Simulation summary

* the reaction cyclo[CH(SiI2)CHCHCHCH]* → cyclo[CH(SiI)CHCHCHCH]* + I* on Si/Ti-terminated Ti5Si3(0001): harmonic transition-state theory on r²SCAN+rVV10//rev-vdW-DF2 (remark: the same calculation in rev-vdW-DF2 missed its lab check on barriers; run without spin, with rev-vdW-DF2's change with spin added; the program warned about an electronic state; the surface itself rearranges) log10 of the reverse rate coefficient in s⁻¹ per surface site at 300 °C, for unit coverages of the reacting species -9.3
* alpha-Al2O3 [R-3c], Ca on Al's site next to Zr on Al's site, charge 0, atom: O with 2 Al at 1.84 to 1.86 Å, 1 Zr at 2.08 Å and 1 Ca at 2.36 Å, 2.1 Å from the defect: r²SCAN net Bader charge on O in the ground state -1.54 e, defect-induced change in the Bader charge on oxygen 0.13 e
* gas-phase dissociative electron attachment e⁻ + NbCl5(NHMe2) → NbCl4(NHMe2)⁻ + Cl: ωB97M-V//ωB97X-D3(BJ) (remark: not checked against measurements; far from the other functionals) thermodynamic threshold energy at 0 K 0.40 eV
* initially bare Mo(100), then modified (added Cl: 5.1 per nm²), recoil ejection of Cl from the surface, kick along the outward normal to the Cl atom, which has 2 Cl-Mo bonds to the surface and is outermost, 0.79 nm² cell at 0 K, one trajectory after a recoil of 4.962 eV: r²SCAN molecular dynamics force pulling the Cl atom back toward the surface at 10.16 fs 2.27 eV/Å, force pulling the Cl atom back toward the surface at 22.25 fs 2.12 eV/Å, force pulling the Cl atom back toward the surface at 36.76 fs 1.54 eV/Å, force pulling the Cl atom back toward the surface at 51.25 fs 1.04 eV/Å, force pulling the Cl atom back toward the surface at 71.91 fs 0.55 eV/Å
* non-crystalline In–Ga–Zn oxide with [In]:[Ga]:[Zn] = 1:3:6, O atom (bonded to 1 Ga and 3 Zn at 1.88 to 2.10 Å) (the lower in coupling of 2 such), quenched structure 8, no defects: r²SCAN with semicore states (remark: such values missed their lab check; a learned potential made the glass) ¹⁷O C_Q -1.89 MHz
* Ti2AlN [P63/mmc], MAX phase, [1-100] shear in the (0001) plane with the other five stress components relaxed: r²SCAN true shear stress at a shear strain of 13.1% 12.6 GPa, true shear stress at a shear strain of 13.6% 12.5 GPa, true shear stress at a shear strain of 14% 12.1 GPa
* clean AlN(10-10), reaction PH3(g) → PH2* + H* (dissociative adsorption; PH2 goes to the Al atom and H to the N atom) at two bonded surface atoms (bare Al and bare N), 1.23 nm² cell: transition-state theory on RPBE//r²SCAN+rVV10 (remark: r2SCAN+rVV10 missed its lab check on barriers) log10 of the gas-surface reaction rate per available site (s⁻¹) at a reactant partial pressure of 1 Torr and 1100 °C 1.8, log10 of the gas-surface reaction rate per available site (s⁻¹) at a reactant partial pressure of 1 Torr and 1350 °C 2.0, log10 of the gas-surface reaction rate per available site (s⁻¹) at a reactant partial pressure of 1 Torr and 1600 °C 2.2, base-10 log of the elementary-step rate constant, in s⁻¹, from the adsorbed initial state at 1100 °C 10.3, base-10 log of the elementary-step rate constant, in s⁻¹, from the adsorbed initial state at 1350 °C 10.7, base-10 log of the elementary-step rate constant, in s⁻¹, from the adsorbed initial state at 1600 °C 11.1
* AlSb [F-43m], Ta_Al, neutral defect with 2 unpaired electrons: r²SCAN + T-matrix and Boltzmann transport (remark: this method missed its lab check; leaves out scattering by the defect's spin or reorientation) lattice thermal conductivity (LTC) with 1 × 10^17 defects/cm^3 at T = 300 K 62.6 W/mK, lattice component of the thermal conductivity at 300 K with 1 × 10¹⁸ defects per cm³ 60.6 W/mK, κ_lat(300 K) at a defect concentration of 1×10¹⁹ cm⁻³ 48.7 W/mK, lattice thermal conductivity at 300 K for a defect concentration of 1 × 10²⁰ cm⁻³ 23.5 W/mK, lattice thermal conductivity κL (300 K, 1e21 defects/cm³) 7.66 W/mK
* NiSi [Pnma], vacancy-mediated migration of Be, Si-substitutional, in a pair with V_Si, axes chosen so that c > a > b: optB86b-vdW on r²SCAN geometries (remark: not checked against measurements) solute–vacancy binding energy (positive = attractive) -0.15 eV
* Si_Zn-doped MgZnO2 (Pmc2_1, 3.12% of Zn sites, 6.6×10^20 cm^-3), ordered alloy, periodic dopants in charge state q = 0, undoped lattice parameters from r2SCAN, w/o SOC: LAK on r²SCAN geometries (remark: the same calculation in HSE06 missed its lab check) computed energy gap change due to doping, between the band edges of host character -0.092 eV
* alpha-quartz GeO2, Si_Ge–Al_Ge pair, charge -1, atom: O with 1 Si at 1.59 Å and 1 Al at 1.74 Å, 1.6 Å from the defect: r²SCAN net Bader charge on O in the ground state -1.62 e, defect-induced change in the Bader charge on oxygen -0.36 e
* bare C54-phase TiSi2(001), surface Si atom (bonded to 2 Si and 3 Ti, and to O of the adsorbate; 0.1 Å below the adsorbate-free surface's top heavy atom) beside reacted W(CO)6 (split into C6O5W (on Si and Ti) and O (on Si and Ti)), surface concentration Γ = 0.64 nm⁻²: RPBE ΔSCF on r²SCAN+rVV10 geometries (remark: its lab check passed, but had no case like this; the thin slab distorts; the surface is metastable, as it has a lower form; other products may be lower) BE(Si 2p3/2) relative to the Fermi edge with single-line experimental calibration 99.86 eV, ΔEB(Si 2p3/2) relative to the substrate line 0.78 eV
* a single Ge adatom on Cu(100): GGA-PBEsol (remark: the same calculation in r2SCAN+rVV10 missed its lab check on barriers) Ea for hopping along the fast-diffusion direction 0.727 eV, energy barrier for the exchange mechanism with a surface atom 0.764 eV
* ordered Hf0.5Zr0.5O2 [Pc], V_O–La_Hf pair, polar orthorhombic phase, Hf and Zr in alternate (001) planes, charge -2, spin 1/2, on the O site with 2 Hf and 1 Zr at a mean 2.11 Å, about C1 symmetry, nucleus: Zr with 6 O at 2.05 to 2.38 Å, 5.06 Å from the atom with the most spin: DD-PBE0 on HSE06 geometries (remark: not checked against measurements) quadrupole interaction constant eQV_zz/h for zirconium-91 -36.4 MHz
* C absorbed interstitially just under the Al-terminated (001) surface of CuAl2 (θ phase), 1.4 C nm⁻², minimum-energy site for 2.15 Å ≤ depth ≤ 5 Å: rev-vdW-DF2 h_C above the clean-surface top atomic plane -3.58 Å, closest carbon–aluminum contact distance 1.98 Å, Bader charge of the carbon atom -2.76 e
* reaction Al(CH3CH(CH2)CH3)2(dmap)* → Al(CH3CH(CH2)CH3)2* + dmap* on Al-terminated NiAl(100), dmap: 1-dimethylamino-2-propoxide: rev-vdW-DF2 transition-state Al–O bond length for the bond being broken 3.36 Å, imaginary frequency of the transition state (magnitude, rigid slab) 41 cm⁻¹, zero-point energy correction to the forward activation energy -0.04 eV
* amorphous In-Zn mixed oxide with a molar In-to-Zn ratio of 1:3, O atom (of those within 4 Å) whose 1s level changes most at an O vacancy (charge 0): r²SCAN with half a core hole (remark: such values missed their lab check; a learned potential made the glass; most sites may ionize in a larger cell; some sites aren't minima in HSE06; some sites include a lasting rearrangement of the glass) defect-induced shift of the O K-edge XANES centroid for the same atom (mean of the 11 sites with 1 In + 3 Zn coordination) -0.10 eV, per-atom defect-induced shift of the O K-edge centroid, averaged over the 7 O sites coordinated by 4 Zn -0.13 eV
* O-precovered Ru(0001) (0.25 ML, hcp sites, 2×2), C atom (bonded to 2 H and 2 C; one of 2 alike) of intact adsorbed BuPO3H2, surface concentration Γ = 0.57 nm⁻²: r²SCAN on r²SCAN+rVV10 geometries C Bader charge (ground state) 0.02 e, final-state partial charge on C from Bader analysis, including the charge of the core hole -1.07 e, Bader electrons gained by the adsorbate upon core-hole creation (overestimates the charge transfer) 0.20, peak-to-peak variation of the initial-state carbon 1s shift among like atoms 0.29 eV
* bare anatase TiO2(101), C atom (in C4H12HfN2; bonded to 3 H and N; one of 4 alike) of the adsorbed product of the step Hf(NMe2)3* → Hf(NMe2)2* + NMe2* (earlier: Hf(NMe2)4 dissociates at its bond to NMe2), coverage 0.86 per nm²: HSE06 ΔSCF on r²SCAN+rVV10 geometries (remark: its lab check passed, but had no case like this; the product may have lower forms) EB(C 1s) (adsorbate-free surface E_vac = 0, calibrated to one experimental line) 290.56 eV
* C [Fd-3m], Sb on C's site, neutral, 1 unpaired electron: HSE06 (partly with r²SCAN force constants) + T-matrix (remark: not checked against measurements; leaves out scattering by the defect's spin or reorientation; rough, as its electronic state depends on the k-points; the force constants are rough) lowest-lying phonon scattering resonance frequency, phase-shift derived, sharp or broad 5.5 THz
* monoclinic HfO2, S_O–F_O pair, charge 0, spin 1/2, on the O site with 3 Hf at a mean 2.08 Å and the O site with 3 Hf at a mean 2.08 Å, about C1 symmetry, nucleus: Hf with 5 O at 2.12 to 2.20 Å, 1 F at 2.30 Å and 1 S at 2.40 Å, with the most spin: PBEsol on HSE06 geometries (remark: hardly checked against measurements for such a metal; this charge is never the stable one; the orbital term is left out, and may be large; the isotropic part lacks core polarization) isotropic component of the ¹⁷⁷Hf hyperfine tensor -10.5 MHz, dipolar ¹⁷⁷Hf hyperfine coupling constant T (A∥ = a_iso + 2T) -5.61 MHz
* bare Ta(110), ordered monolayer of the amine C8H19N (R-NH2 → RNH2*, R = octyl), 4.35 molecules per nm², 1 per cell: optB88-vdW on rev-vdW-DF2 geometries (remark: not checked against measurements; noisy by about 0.05 eV) work function of the bare surface 4.99 eV
* initially bare Si(111), with adatoms and rest atoms (2×2), after adsorbing 7.8 F per nm², 1.53 nm² cell: HSE06//r²SCAN+rVV10 (remark: a rebuilt layer, which a real surface needn't reach; r2SCAN+rVV10 missed its lab check on level shifts) valence band edge of the top half of the slab, referenced to the vacuum level -6.64 eV, lowest unoccupied state in the upper half of the slab, referenced to the vacuum level -5.08 eV
* tetragonal SrTiO3, Cu_Ti, spin-polarized, total moment 1 μB at charge state 0 and 2 μB at charge state -1, not the lowest-energy structure but a metastable one at charge state 0: DD-r²SCAN (remark: may be a broken-symmetry spin state; depends on the cell's size; may include a distortion of the host itself) offset ΔQ of the potential energy curve minima for charge states 0 and -1 2.61 amu^½ Å, maximum ionic displacement between the 0 and -1 charge states 0.16 Å